Simulation summary

NH₂NH on acac-precovered Ir(111) (3.1 acac/nm²), 1.61 nm² cell, acac: acetylacetonate by RPBE//rev-vdW-DF2 (remark: the same calculation in rev-vdW-DF2 missed its lab check on clean surfaces; the layer rearranges into a higher form than its reference, and a lower one may exist; the layer has a lower arrangement that the search missed; the search may have missed a lower arrangement of the layer) → formation energy w.r.t. NH₃(g) + H₂(g) 2.23 eV
O vacancy in amorphous In–Mg–O with a cation ratio In:Mg of 5:1, site-averaged, E_F at the CBM, relative to ½O₂ by HSE06 hybrid DFT (remark: a learned potential made the glass; not checked against measurements; some of its traps are shallow in r2SCAN, and may ionise in a larger cell) → E_f (q = 0) 3.29 eV
AlH(EtCp) adsorbed on Al/Ru-terminated RuAl(110) by optB88-vdW//rev-vdW-DF2 (remark: the same calculation in rev-vdW-DF2 missed its lab check; an adsorbate's ring lies on the surface, and has nearly left its metal; some starts fell apart, so it may be short-lived) → E_form (ref. Al(s), CH₄(g), H₂(g)) 4.05 eV
SiH₃SiH₂(ads) on (Ni,Si)-terminated NiSi(111) with CO(ads) already present at 8.6 nm⁻², supercell area of 1.16 nm² by r2SCAN+rVV10//rev-vdW-DF2 (remark: the same calculation in rev-vdW-DF2 missed its lab check on clean surfaces; the surface itself rearranges; the layer rearranges into a higher form than its reference, and a lower one may exist) → formation energy w.r.t. SiH₄(g) + H₂(g) 0.34 eV, adsorption energy difference from the bare surface (positive if weaker) 1.41 eV
AlI₂ adsorbed on the Al-terminated NiAl(100) surface by rev-vdW-DF2 (remark: this method missed its lab check; an adsorbate has partly split; some starts fell apart, so it may be short-lived) → E_form (ref. Al(s), HI(g), H₂(g)) -3.94 eV
Mo(PF₃)₂ on the Mo/Si-terminated (110) surface of tetragonal MoSi₂ by r2SCAN+rVV10//rev-vdW-DF2 (remark: the same calculation in rev-vdW-DF2 missed its lab check; a ligand is bound by another atom than usual) → formation energy relative to Mo(s), HF(g), PH₃(g) and H₂(g) -4.60 eV
interstitial C near the interface of SiO2 on 4H-SiC(1-100), 1.0 Å into the amorphous SiO2 from interface 2, bonded to 1 C + 3 Si at charge +2, bonded to 1 C + 2 Si at charge -2, Fermi level at the VBM of 4H-SiC, against graphite by HSE06 hybrid DFT (remark: one site in one model; its depth differs with its charge; not checked against measurements) → E_f (q = +2) 0.74 eV
SiH₃ on the (111) face of rhodium precovered by N,N′-dimethylacetamidinate at 2.5 per nm², 1.57 nm² cell, Me-amd: N,N'-dimethylacetamidinate by RPBE//rev-vdW-DF2 (remark: the same calculation in rev-vdW-DF2 missed its lab check on clean surfaces; a bond is so stretched that an adsorbate may be little more than its pieces) → formation energy w.r.t. SiH₄(g) + H₂(g) -1.38 eV
cyclo[CCHCH2CH2CHCHCH2CH] adsorbed on Pt(111) by optB88-vdW//rev-vdW-DF2 (remark: the same calculation in rev-vdW-DF2 missed its lab check) → formation energy w.r.t. CH₄(g) + H₂(g) 6.72 eV
Si vacancy near the interface of an Al₂O₃ layer on 4H-SiC(0001), 5.9 Å into the 4H-SiC from interface 1, the Si face, (0001), of 4H-SiC against Al2O3, at a site bonded to 4 C, Fermi level at the VBM of 4H-SiC, against Si by HISS (remark: one site in one model; not checked against measurements) → E_f (q = -1) 10.04 eV, E_f (q = -2) 12.87 eV, E_f (q = -3) 16.01 eV, E_f (q = -4) 19.65 eV
interstitial H near the interface of orthorhombic Hf0.5Zr0.5O2(100) on amorphous SiO2, 1.8 Å into the amorphous SiO2 from interface 1, bonded to 1 O at charge +1, bonded to 1 Si at charge -1, Fermi level at the VBM of orthorhombic Hf0.5Zr0.5O2, against H2 molecules by HISS (remark: one site in one model; its depth differs with its charge; not checked against measurements) → E_f (q = +1) -4.59 eV, E_f (q = -1) 5.01 eV
AlH₃I adsorbed on θ-CuAl₂(101) (Al/Cu-terminated) by r2SCAN+rVV10//rev-vdW-DF2 (remark: the same calculation in rev-vdW-DF2 missed its lab check) → E_form (ref. Al(s), HI(g), H₂(g)) -1.88 eV
CNH2 adsorbed on Al-terminated D023-ZrAl3(110) by r2SCAN+rVV10//rev-vdW-DF2 (remark: the same calculation in rev-vdW-DF2 missed its lab check) → reaction energy to form it from the gases CH₄, NH₃ and H₂ 1.92 eV
SiCH3 adsorbed on Al/Cu-terminated η2-CuAl(001) (axes b < c < a) by r2SCAN+rVV10//rev-vdW-DF2 (remark: the same calculation in rev-vdW-DF2 missed its lab check) → reaction energy to form it from the gases CH₄, SiH₄ and H₂ -0.13 eV
fluorine incorporated in place of oxygen in an amorphous oxide of In, Ga and Zn in the atomic ratio 1:1:4, O site with Ga–O = 1.82 Å and Zn–O = 1.90, 1.94 Å before defect formation, E_F = E_CBM, chemical potentials from ½F₂ and ½O₂ by HSE06 hybrid DFT (remark: a learned potential made the glass; not checked against measurements; one site in one model) → E_f (q = +1) -0.58 eV
NH₂NH adsorbed on Ru(0001) precovered with 2.0 tmm per nm², 1.02 nm² cell, tmm: trimethylenemethane by RPBE//rev-vdW-DF2 (remark: the same calculation in rev-vdW-DF2 missed its lab check on clean surfaces) → formation energy w.r.t. NH₃(g) + H₂(g) 1.45 eV, adsorption energy difference from the bare surface (positive if weaker) 0.36 eV